First-principles data

PBEsol gives Ga2AlPAs2 [Cm] an enthalpy of formation of -0.4 eV/atom.

PBE predicts that Ge2STe [Pm] has a unit-cell parameter a of 4.381 Å, a lattice constant b of 4.004 Å, a lattice constant c of 6.082 Å, a density of 4.770 g/cm³, a mean nearest-neighbour distance of 2.558 Å and an angle between the a and c axes of the conventional cell of 95.67 degrees.

PBE gives HfZrSi2O8 [I-4m2] ([100] axis strained uniaxially by -2.4%) an average volume per atom of 11 A^3/atom.

PET-OMAD-S (machine-learned potential) gives YSc2InN4 [I4/mmm] an incompressibility of 183 GPa.

LAK gives MgGeN2 [R3m] (+1% biaxial strain in the (0001) plane) a strain energy per atom of 2.592 meV/atom and a mean in-plane stress (negative in compression) of 3.457 GPa.

PBE+U gives Sr2NiB6O12 [R-3] a magnetic moment per atom of 0.1 μ_B/atom.

PBE predicts that a sheet of GaSe has a calculated Eg (direct) of 1.915 eV.

Tersoff (force field) predicts that SiO2 [C2] (+2% biaxial strain in the (001) plane, other dimensions held) has a strain energy per atom of 6.808 meV/atom and a mean in-plane stress (negative in compression) of 2.870 GPa.

rSCAN gives Ta2WMo2 [Fmmm] (+3% isotropic strain within the (001) plane) a N(E) within ~0.2 eV of EF of 0.564 states/eV per atom, a strain energy per atom of 30.77 meV/atom and a mean in-plane stress (negative in compression) of 9.493 GPa.

PBEsol predicts that In4PAs2Sb [Cm] (-2.25% biaxial strain in the (001) plane) has a strain energy per atom of 8.987 meV/atom and a mean in-plane stress (negative in compression) of -2.094 GPa.

PBE predicts that hexagonal perovskite CsMgCl3 (ε_biax = -4.5% in the (0001) plane, all other strains zero) has a softest optical mode frequency at q = 0 (negative if unstable) of 36.54 cm⁻¹.

B3LYP predicts that Al4NPAs2 [R3m] (pressure: 9 GPa) has a calculated Eg (direct) of 1.032 eV.